First-principles data

1. Ni3CoRh12 (P4/mmm), Ir on the Rh site (site 1 of 5), 8.33% Ir doping: r²SCAN (remark: doubtful) net spin moment of the cell 10.34 μB
2. LaSr2SbO6 (P2_1/c), neutral Sb vacancy, 40-atom host supercell: r²SCAN+rVV10 net spin moment of the cell 5 μB, largest spin moment on one atom 0.771 μB
3. filled skutterudite Fe4EuP12, neutral P on the Fe site, 34-atom host supercell: HISS net spin moment of the cell 13.25 μB, largest spin moment on one atom 6.890 μB
4. AlNi8 (I4/mmm), neutral Ni vacancy (next to 1 Al and 11 Ni), 27-atom host supercell: HISS net spin moment of the cell 17.88 μB, largest spin moment on one atom 0.964 μB
5. HfSe (I4_1md), Bi on the Hf site, substituted fraction x = 1/18: HSE (remark: doubtful: a missing or small moment may come from starting with too little spin, or none) net spin moment of the cell 0.000 μB, largest spin moment on one atom 0.000 μB
6. HgPbK2Cl6 (R3), Ba on the K site (site 2 of 2), substituted fraction x = 1/6: optB88-vdW net spin moment of the cell 1 μB, largest spin moment on one atom 0.367 μB
7. K2P2O5F2 (C2/c), neutral K vacancy, 44-atom cell: r²SCAN net spin moment of the cell 1 μB, largest spin moment on one atom 0.107 μB
8. AlF3 (Pm-3m), Ge substituting for Al, 1 in 16: TM net spin moment of the cell 1 μB, largest spin moment on one atom 0.464 μB
9. ScNaAs2O7 (C2), Sn on the As site, 16.7% Sn doping: r²SCAN net spin moment of the cell 1 μB, largest spin moment on one atom 0.744 μB
10. double perovskite ZrLa2MgO6, Ba on the La site, substituted fraction x = 1/8: GGA-PBEsol net spin moment of the cell 0.998 μB, largest spin moment on one atom 0.129 μB
11. zinc tantalate (ZnTa2O6) (Imm2), N on the O site (site 2 of 3), substituted fraction x = 1/24: vdW-DF-cx net spin moment of the cell 1 μB, largest spin moment on one atom 0.728 μB
12. magnesium metasilicate post-perovskite, Cr on the Si site, 16.7% Cr doping: GGA-PBEsol net spin moment of the cell 2 μB, largest spin moment on one atom 1.726 μB
13. TaCsP2O8 (C2/m), neutral Cs vacancy, 48-atom host supercell: r²SCAN+D3(BJ)-ATM (remark: doubtful) net spin moment of the cell 1 μB
14. NiCs2As2 (C2/c), Se on the As site, substituted fraction x = 1/12: r²SCAN net spin moment of the cell 1 μB, largest spin moment on one atom 0.251 μB
15. SnCr2ZnO6 (R3), N on the O site (site 2 of 2), substituted fraction x = 1/24: N12 net spin moment of the cell 23 μB, largest spin moment on one atom 2.781 μB
16. SnMn2CaO6 (R3), Mg on the Mn site (site 2 of 2), substituted fraction x = 1/8: GGA-PBEsol net spin moment of the cell 27 μB, largest spin moment on one atom 3.751 μB